compound, space group, case, method, electron affinity [eV]
ordered Ga0.5Al0.5P, P21/m, "(001) face, t_film = 19.3 Å", HSE06, 3.68